[DFT-r2SCAN] amorphous InGaZnO4, O atom (bonded to 1 In, 1 Ga and 1 Zn; to 1 In, 1 Ga and 2 Zn without the defect; 1.64 Å from the defect) at interstitial H (charge -1; as a hydroxyl; nearest metals Zn at 2.2 Å, Zn at 2.4 Å, In at 2.8 Å, Ga at 2.9 Å and Zn at 3.1 Å) (remark: not checked against measurements; a learned potential made the glass; metals trap two of the electrons, and in HSE06 such forms are almost never as stable as charge +1; includes a lasting rearrangement of the glass; without the cell's charged background, about 0.2 eV higher per unit of positive charge; with the core hole its sign may differ): initial-state O 1s binding-energy shift (relative to its element's mean in the defect-free film) = 0.17 eV, initial-state O 1s binding-energy shift (relative to the same atom without the defect) = 0.38 eV